Computed values

formula & space group & method & result \\
\hline
lead sulphide (PbS) & P6_3/mmc & r2SCAN+rVV10 & Pb–S nearest-neighbor distance 2.99 Å \\
C5H7FO4 & P2_1/c & r2SCAN+rVV10 & C–H nearest-neighbor distance 1.09 Å; C–O nearest-neighbor distance 1.21 Å; C–F nearest-neighbor distance 1.38 Å \\
CsTi2Br9 & P2/c & r2SCAN+rVV10 & Ti–Br nearest-neighbor distance 2.37 Å; Cs–Br nearest-neighbor distance 3.70 Å \\
MoNi4Pd & F-43m & r2SCAN & Ni–Ni nearest-neighbor distance 2.32 Å; Mo–Ni nearest-neighbor distance 2.73 Å; Ni–Pd nearest-neighbor distance 2.73 Å \\
RbKPtS2 & Imm2 & r2SCAN+rVV10 & Pt–S nearest-neighbor distance 2.37 Å; K–S nearest-neighbor distance 3.29 Å; Rb–S nearest-neighbor distance 3.29 Å \\
Zn2In3Ga7 & P2/m & r2SCAN & Zn–Ga nearest-neighbor distance 2.47 Å; Ga–Ga nearest-neighbor distance 2.51 Å; In–Ga nearest-neighbor distance 2.78 Å; Zn–In nearest-neighbor distance 3.12 Å \\
C3H8NaO6P & P2_1/c & r2SCAN+rVV10 & H–O nearest-neighbor distance 0.97 Å; H–C nearest-neighbor distance 1.09 Å; C–O nearest-neighbor distance 1.22 Å; H–P nearest-neighbor distance 1.41 Å; P–O nearest-neighbor distance 1.51 Å; Na–O nearest-neighbor distance 2.30 Å \\
LaAu4Ga & Cmcm & r2SCAN & Au–Ga nearest-neighbor distance 2.57 Å; Au–Au nearest-neighbor distance 2.76 Å; La–Au nearest-neighbor distance 3.07 Å \\
NiAuO2 & R-3m & r2SCAN+U & Ni–O nearest-neighbor distance 1.99 Å; Au–O nearest-neighbor distance 2.00 Å \\
MgAg8Au2 & C2/m & r2SCAN & Ag–Ag nearest-neighbor distance 2.89 Å; Ag–Au nearest-neighbor distance 2.89 Å; Mg–Ag nearest-neighbor distance 2.90 Å \\
TlUCl6 & C2/m & r2SCAN+rVV10 & U–Cl nearest-neighbor distance 2.52 Å; Tl–Cl nearest-neighbor distance 3.36 Å \\
La6Co2C & C2/m & r2SCAN+rVV10 & La–Co nearest-neighbor distance 2.48 Å; La–C nearest-neighbor distance 2.51 Å \\
Li2ScAsSe4 & P2/m & r2SCAN & As–Se nearest-neighbor distance 2.69 Å; Sc–Se nearest-neighbor distance 2.71 Å; Li–Se nearest-neighbor distance 2.78 Å \\
LaAg5Al7 & Imm2 & r2SCAN & Ag–Al nearest-neighbor distance 2.64 Å; Al–Al nearest-neighbor distance 2.65 Å; Ag–Ag nearest-neighbor distance 2.73 Å; La–Al nearest-neighbor distance 3.24 Å \\
RhIrAl2 & P4/mmm & r2SCAN & Rh–Al nearest-neighbor distance 2.58 Å; Ir–Al nearest-neighbor distance 2.59 Å \\
Cs2Hg2GeI4 & I4/mmm & r2SCAN+rVV10 & Hg–Ge nearest-neighbor distance 2.83 Å; Ge–I nearest-neighbor distance 2.99 Å; Cs–I nearest-neighbor distance 3.83 Å \\